DFT results

[HSE06+BSE] Li2SrPbSb2 in P-3m1: optical transition energy (median) = 2.043 eV
[r2SCAN] RbLiO in F-43m: optical transition energy (median) = 7.079 eV
[PBEsol] BaSn2S3 in I4/mmm: optical transition energy (median) = 2.195 eV
[G0W0+BSE] Rb2NaAsCl6 in Fm-3m: optical transition energy (median) = 8.717 eV